compound; space group; method; result
ordered SrAg3Ga0.5Al0.5; C2/m; r²SCAN; "Al 3p electron count per atom (filled states) 3.0; centroid of the occupied Al 3p PDOS (EF = 0) -2.25 eV"
MgPd2Pt5; I4/mmm; r²SCAN; "average Bader volume per Mg atom 4.8 Å3; average Bader volume per Pd atom 14.2 Å3; average Bader volume per Pt atom 17.5 Å3"
Ca2Au2Bi; Cmmm; r2SCAN+rVV10; "Au 5d electron count per atom (filled states) 9.8; centroid of the occupied Au 5d PDOS (EF = 0) -4.79 eV; Bi 6s electron count per atom (filled states) 1.9; centroid of the occupied Bi 6s PDOS (EF = 0) -10.99 eV; Bi 6p electron count per atom (filled states) 4.2; centroid of the occupied Bi 6p PDOS (EF = 0) -2.46 eV"
Zn7Ga3; P-1; r²SCAN; "average Zn Bader charge 0.03 e; average Ga Bader charge -0.06 e"
Os(NH3)4(NO)Cl3; I4mm; r2SCAN+rVV10 shifted to the HSE06 gap; "n∞ 1.85; high-frequency relative permittivity 3.42; index of refraction n for 589 nm light 1.90; long-wavelength birefringence 0.439; birefringence (λ = 589 nm) 0.511; Abbe number Vd 24"
CsCd(SCN)3; P21/c; r²SCAN; computed band gap 3.51 eV
La2(HPO3)3; Pnma; r2SCAN + SOC; "magnitude of the valence-band spin splitting 0.00 meV; valence-band spin-splitting constant 0.00 eV Å; CB spin splitting 0.00 meV; SOC-induced spin-splitting parameter α (conduction band) 0.00 eV Å"
Er2Os3Ga10; P4/mbm; r²SCAN; "elastic constant C11 264 GPa; elastic constant C12 69.9 GPa; elastic constant C13 101 GPa; elastic constant C33 217 GPa; elastic constant C44 103 GPa; elastic constant C66 80.2 GPa"
CeTe4Br6; C2/m; r2SCAN+rVV10; "conduction-band density-of-states effective mass 13 mₑ; conduction band effective density of states Nc at 300 K 1.2e+21 cm⁻³; gap to the next-higher conduction band 0.00 eV; hole effective mass 1.4 mₑ; mdh* 2.3 mₑ; NV (300 K) 8.6e+19 cm⁻³"
YAgIn; Pnma; r²SCAN; "modulus of the indium nuclear quadrupole coupling e²Qq/h 232 MHz; frequency of the uppermost In NQR line 38.6 MHz"
ZrTiF6; R-3m; r2SCAN+U; paramagnetic Curie temperature θp -17 K
SrCaMnNbO6; I-4m2; r2SCAN+U shifted to the HSE06 gap; "n∞ 2.12; high-frequency relative permittivity 4.48; index of refraction n for 589 nm light 2.19; long-wavelength birefringence 0.117; birefringence (λ = 589 nm) 0.151; direct absorption onset at α = 1 μm⁻¹ 2.83 eV"
Co8Au; I4/mmm; r²SCAN; N(EF) with SOC 0.63 per eV per atom
Ba2PuAmO6; Fm-3m; r2SCAN shifted to the HSE06 gap; "absorption coefficient at 589 nm from direct transitions 0.00 per μm; photovoltaic efficiency limit of a 0.5 μm film from direct optical transitions 7.0 %"
Mg5Pd4In4; I4/m; r²SCAN; "Pd 4d partial density of states at the Fermi level per eV per Pd atom 0.13; In 5s partial density of states at the Fermi level per eV per In atom 0.12; In 5p partial density of states at the Fermi level per eV per In atom 0.37"
Pt2HfO6; P-31m; r²SCAN; "average Bader volume per Pt atom 12.3 Å3; average Bader volume per Hf atom 10.3 Å3; average Bader volume per O atom 11.2 Å3"